crystal	symmetry	case	method	result
Ga2PN	P-4m2	at 2 GPa	MACE-MPA-0 (machine-learned potential)	mean atomic volume 15.7 Å^3/atom
orthorhombic ordered Ge0.5Si0.5O2	Cmmm, no. 65	-	PBEsol	theoretical bandgap energy 3.18 eV